Formula, Symmetry, Method, Remark, net magnetic moment μ [μ_B/atom]
monoclinic CdTi8Sn15O32, Cm, r2SCANh, -, 0.0
rhombohedral perovskite KNbO3, -, r²SCAN, -, 0.0
stannite-type Ag2ZnSnS4, -, HSE06, -, 0.0
monoclinic Y15WO18(O2)7, Cm, r²SCAN, the magnetic order is undecided, 0.0
CuAl2-type FeSn2, -, PBEsol, -, 0.0
monoclinic LaCuTeS, P2_1/c, r2SCANh, -, 0.0
InAlN2, Pna21, r²SCAN, -, 0.0
monoclinic ErY3Ti4Si2O18, P2_1, r²SCAN, 4f moments left out, 0.0